Calculated properties

DFT (r2SCAN) run on grain-boundary diffusion of Zn along the (10-12)[1-210] symmetric tilt boundary of hcp Ru (remark: this method missed its lab check) finished: E(substitutional Zn) − E(most stable Zn state there) = 0.00 eV, energy of the Zn–vacancy pair on the Ru lattice sites above the Zn ground-state configuration there = 1.33 eV, relative energy of the Zn interstitial or interstitialcy, referenced to the most stable Zn state there = 3.70 eV